Computed values

Task: estimate the the Bethe-Salpeter equation (on r2SCAN's bands) result for triclinic Sr23CuW7ReO48 [P1].
Answer: BSE binding energy of the lowest singlet exciton 0.574 eV and E(S1) − E(T1) 0.700 meV

Task: estimate the the Bethe-Salpeter equation (on r2SCAN's bands) result for orthorhombic ScSbO4 [Pnc2].
Answer: BSE binding energy of the lowest singlet exciton 0.428 eV, splitting between the lowest singlet and the lowest bright exciton 127 meV, E(first non-dark singlet) − E(S1) 0.000 meV, total oscillator strength density of the lowest-lying bright exciton 0.35 per nm³, lowest bright exciton oscillator strength for optimally polarised light 1.0 per nm³ and E(S1) − E(T1) 95.7 meV

Task: estimate the the Bethe-Salpeter equation (on r2SCAN's bands) result for triclinic K15N16O16ClF32 [P1].
Answer: BSE binding energy of the lowest singlet exciton 2.500 eV and E(S1) − E(T1) 1356.1 meV

Task: estimate the the Bethe-Salpeter equation (on r2SCAN's bands) result for triclinic CuMg23Cd7GaO32 [P1].
Answer: BSE binding energy of the lowest singlet exciton 0.483 eV and E(S1) − E(T1) 56.3 meV

Q: What does the Bethe-Salpeter equation (on r2SCAN's bands) give for CrO3 [Ama2] (gap: HSE06)?
A: The BSE binding energy of the lowest singlet exciton is 1.667 eV, the splitting between the lowest singlet and the lowest bright exciton is 0.000 meV, the E(first non-dark singlet) − E(S1) is 0.000 meV, the total oscillator strength density of the lowest-lying bright exciton is 0.18 per nm³, the lowest bright exciton oscillator strength for optimally polarised light is 0.5 per nm³ and the E(S1) − E(T1) is 533.7 meV.

Task: estimate the the Bethe-Salpeter equation (on r2SCAN's bands) result for monoclinic AgVOF4 [P21/c] (gap: HSE06).
Answer: BSE binding energy of the lowest singlet exciton 1.273 eV, E(first non-dark singlet) − E(S1) 0.000 meV and E(S1) − E(T1) 72.8 meV

Q: What does the Bethe-Salpeter equation (on r2SCAN's bands) give for triclinic KNaSbAsF10 [P1] (gap: HSE06)?
A: The BSE binding energy of the lowest singlet exciton is 1.849 eV, the splitting between the lowest singlet and the lowest bright exciton is 0.000 meV, the E(first non-dark singlet) − E(S1) is 0.000 meV, the total oscillator strength density of the lowest-lying bright exciton is 0.13 per nm³, the lowest bright exciton oscillator strength for optimally polarised light is 0.4 per nm³ and the E(S1) − E(T1) is 1230.6 meV.

Q: What does the Bethe-Salpeter equation (on r2SCAN's bands) give for YAP (YAlO3)?
A: The BSE binding energy of the lowest singlet exciton is 0.698 eV, the splitting between the lowest singlet and the lowest bright exciton is 75 meV, the E(first non-dark singlet) − E(S1) is 75 meV, the total oscillator strength density of the lowest-lying bright exciton is 0.39 per nm³, the lowest bright exciton oscillator strength for optimally polarised light is 1.2 per nm³ and the E(S1) − E(T1) is 75.0 meV.